Simulation summary

According to r²SCAN+rVV10, Sc₂O (space group R-3m, No. 166) has a width of the hyperbolic range of photon energy of 0.00 eV, a chroma C* of 5, a lightness L* of 76, a redness a* of -5, a yellowness b* of 0.0 and a least plasma energy over polarisations of 2.53 eV. At the r2SCAN level, TiSnO₄ (space group I4₁md, No. 109) shows a net magnetic moment of 0.00 μB per atom. At the HSEsol level, Zn2TeS (space group I-42d) shows an electronic permittivity of 6.50, a lowest optical vibration at Γ of 70 cm⁻¹ and a highest vibration at Γ, with the longitudinal shift of 330 cm⁻¹. At the the Bethe-Salpeter equation for an X-ray absorption spectrum (on r²SCAN's bands) level, ordered Ba₀.₅Ca₀.₅HfO₃ (space group I4mm, No. 107) (remark: at one of O's 2 sites) shows a cross-section at the first peak of the O K edge by the Bethe-Salpeter equation of 2.29 Mb.